DFT results

We ran HSE06 ΔSCF on r²SCAN geometries on an In atom (with a share of the trapped electrons; neighbours O at 2.16, 2.17 and 2.57 Å; H at 1.74 Å; nearest metal In at 2.76 Å; 1.53 Å from the defect) at an O vacancy with one H 2.4 Å away (charge -1; as H on metal; the missing O was bonded to 2 In, 1 Ga and 1 Zn; the metals nearest to the vacant site are In at 1.5 Å, In at 1.8 Å, Zn at 2.6 Å, Ga at 2.9 Å and Zn at 3.7 Å) in In-Ga-Zn oxide (amorphous, 5:1:3 metal atomic ratio) (remark: not checked against measurements; a learned potential made the glass; it may ionize in a larger cell; metals trap two of the electrons, and in HSE06 such forms are almost never as stable as charge +1; without the cell's charged background, about 0.2 eV higher per unit of positive charge) and found that its core-level In 3d binding-energy shift (relative to its element's mean in the defect-free film) is -0.64 eV.